YScO3 (P3m1), on the lattice of InScO3 by PBE0 -> calculated E<sub>g</sub> 6.31 eV [expt.: YScO3 (phase not stated): band gap = 5.8 eV (film, co-sputtered on Ge)]